Task: estimate the HSE06-D3//r2SCAN+rVV10 result for HNMe2 adsorbed on AlN(10-10), with one OH on each top Al and one H on each top N (molecular adsorption, coverage 1.08 nm⁻²) (remark: not checked against measurements; the surface is metastable, as it has a lower form).
Answer: adsorption energy (negative if bound) -0.67 eV